Computed values

Task: estimate the r2SCAN with HSE06 band edges result for crystalline Ni3Tc on amorphous Al2O3 with 7 O/nm² between them (remark: a learned potential made the glass; doubtful).
Answer: p-type Schottky barrier height 2.402 eV

Q: What does r2SCAN with HSE06 band edges give for Mg on amorphous Al2O3 (remark: a learned potential made the glass; doubtful)?
A: The p-type Schottky barrier height is 4.959 eV.

Task: estimate the r2SCAN with HSE06 band edges result for largely disordered Ir3Tl in contact with a-HfSiO4 (remark: a learned potential made the glass; doubtful).
Answer: p-type Schottky barrier height 3.905 eV

Task: estimate the r2SCAN with HSE06 band edges result for crystalline HfYC2 in contact with a-Al2O3 (remark: a learned potential made the glass; doubtful).
Answer: p-type Schottky barrier height 4.78 eV

Q: What does r2SCAN with HSE06 band edges give for AlNi on amorphous ZrO2 (remark: a learned potential made the glass; doubtful)?
A: The p-type Schottky barrier height is 4.02 eV.

Task: estimate the r2SCAN with hybrid band edges result for amorphous Al0.5Sc0.5O1.09N0.27 on GaN (remark: a learned potential made the glass).
Answer: ΔEv (barrier for holes) 0.13 eV

Q: What does r2SCAN+rVV10 with HSE06 band edges give for a dinickel silicide (101)/bismuth selenide (0001) Schottky contact (remark: this method failed a lab check: a barrier's change between two metals on one substrate)?
A: The p-type Schottky barrier height is 0.88 eV.

Q: What does r2SCAN with HSE06 band edges give for crystalline W3HfN4 in contact with a-HfSiO4, with 7 O/nm² at the interface (remark: a learned potential made the glass; doubtful)?
A: The p-type Schottky barrier height is 3.299 eV.

Task: estimate the r2SCAN with HSE06 band edges result for largely disordered Ni3Zr in contact with a-ZrO2, with 7 O/nm² at the interface (remark: a learned potential made the glass; doubtful).
Answer: p-type Schottky barrier height 3.746 eV

Q: What does r2SCAN with hybrid band edges give for the 4H-SiC/a-B0.9Ga0.1O1.5 interface (remark: a learned potential made the glass)?
A: The ΔEv (barrier for holes) is 4.047 eV.

Q: What does r2SCAN with HSE06 band edges give for crystalline TiVN2 in contact with a-ZrO2, with 2 O/nm² at the interface (remark: a learned potential made the glass; doubtful)?
A: The p-type Schottky barrier height is 3.474 eV.

Task: estimate the r2SCAN with HSE06 band edges result for largely disordered Ti3Sr in contact with a-Al2O3, with 4.5 O/nm² at the interface (remark: a learned potential made the glass; doubtful).
Answer: p-type Schottky barrier height 5.268 eV